Within a mean-field microkinetic model on RPBE//rev-vdW-DF2 (worse than guessing on published processes), thermal atomic layer deposition of NiSi2 from NiCl2 followed by SiH3CH3 on the Si-terminated NiSi2(111) surface (doses: 10 Pa for 2 s then 100 Pa for 10 s, with 5 s purges) (remark: this model missed its lab check; growth from the precursor alone may be false; some by-products' volatility is assumed; saturation is unsure, as dense layers rebuild the surface; no growth of NiSi2; that may be false, as this functional puts deposition too far uphill) is found to have a net Ni atom uptake per ALD cycle at 100 °C of 0.00 atoms/nm², a net Si atom uptake per ALD cycle at 100 °C of 0.00 atoms/nm², a net Ni atom uptake per ALD cycle at 400 °C of 0.00 atoms/nm² and a net Si atom uptake per ALD cycle at 400 °C of 0.00 atoms/nm².
Ni2Si growth by thermal ALD from alternating pulses of Ni(CO)4 (first) and SiH3Cl (second) on a δ-Ni2Si(100) substrate with Ni termination (cell axes b < a < c) (doses: 10 Pa for 2 s then 100 Pa for 10 s, with 5 s purges) was studied in a mean-field microkinetic model on r²SCAN+rVV10//rev-vdW-DF2 (worse than guessing on published processes) (remark: this model missed its lab check; growth from the precursor alone may be false; the model has no sink for the precursor's carbon, so any that stays limits growth; saturation is unsure, as dense layers rebuild the surface; unlimited, CVD-like growth from an endless supply of gas, off the film's composition, with solid C favoured), where its net Ni atom uptake per ALD cycle at 400 °C equals 160000 atoms/nm² and its net Si atom uptake per ALD cycle at 400 °C equals 310000 atoms/nm².
the thermal NiSi ALD cycle Ni(iPr-DAD)2/purge/SiH3N(CH3)2/purge on Ni/Si-terminated NiSi(111) (doses: 10 Pa for 2 s then 100 Pa for 10 s, with 5 s purges, iPr-dad: 1,4-diisopropyl-1,4-diazabutadiene) was studied in a mean-field microkinetic model on r²SCAN+rVV10//rev-vdW-DF2 (worse than guessing on published processes) (remark: this model missed its lab check; growth from the precursor alone may be false; the model has no sink for the precursor's carbon, so any that stays limits growth; no growth of NiSi, with solid Si3N4 favoured; that may be false, as this functional puts deposition too far uphill; not yet steady), where its net Ni atom uptake per ALD cycle at 100 °C equals 0.00 atoms/nm² and its net Si atom uptake per ALD cycle at 100 °C equals 0.00 atoms/nm².